Simulation summary

With RPBE, we obtain for interstitial O at the asymmetric 52.2° grain boundary (3 -4 0)/(2 -11 10) (Σ75) in bcc W (site ranked 83 of 117 from the most stable by a learned potential, 0.66 solute atoms per nm²) (remark: not checked against measurements) a segregation energy from its most stable site in bulk W (negative if bound) of -0.81 eV.